MgBeSi<sub>2</sub>P<sub>4</sub> (I-4, tetragonal) / r²SCAN / elastic constant C33: 138.0 GPa / elastic constant C44: 67.57 GPa / Poisson's ratio (Hill average): 0.255 / longitudinal speed of sound in a polycrystal: 8.182 km/s / transverse speed of sound in a polycrystal: 4.694 km/s / elastic Debye temperature: 584.6 K
NiAs-type TiSe (P63/mmc), (11-20) surface, 8.4 Å film / GGA-PBEsol / surface energy: 1.20 J/m2
Ni6Mn5Fe (C2/m) / MEAM (force field) / volume: 11.7 Å³/atom
LaCo<sub>2</sub>AsN (Cmcm, orthorhombic) / optPBE-vdW / net moment: 0.28 μB/atom
Sr2PdCuAs2 (P-6m2), neutral As-on-Cu antisite, 24-atom cell, from the pure elements / r²SCAN / defect formation energy: 0.35 eV
Co2Pd2Ni3 (R3m) / GGA-PBEsol / net moment: 0.86 μB/atom
Al2AsSb (Pm), Cd substituting for Al (site 5 of 6), 8.33% Cd / rSCAN (remark: doubtful: the moment doesn't fit the electron count, so bands are partly filled on this k-mesh) / net spin moment of the cell: 0.555 μB / largest spin moment on one atom: 0.072 μB
Zr<sub>5</sub>GaSn<sub>3</sub> (P6<sub>3</sub>/mcm, hexagonal), Ti substituting for Zr (8-fold site), 1 in 20 / r²SCAN / lattice constant a: 8.680 Å / lattice constant c: 5.870 Å / mean distance from the doped site to its 8 nearest neighbours: 2.987 Å / change in volume per atom: -0.732 %
RhNi<sub>3</sub>(111) surface (Pm-3m, cubic), 6.2 Å film / r²SCAN+rVV10 / net moment: 0.96 μB/atom
Hf<sub>7</sub>C<sub>2</sub>N<sub>5</sub> (I4/mmm, tetragonal), Ti substituting for Hf (site 3 of 4), 7.14% Ti / GGA-PBEsol (remark: doubtful) / density of states within about 0.4 eV of the Fermi level: 0.256 states/eV per atom
Au<sub>3</sub>VSe<sub>4</sub> (P-43m, cubic), S substituting for Se, 1 in 16 / r²SCAN+D3(BJ)-ATM / theoretical widest gap near the Fermi level: 0.695 eV / theoretical gap between filled and empty levels: 0.695 eV
KOsOCl<sub>4</sub> (C2/m, monoclinic) / r²SCAN (remark: doubtful) / largest spin moment on one atom: 0.445 μB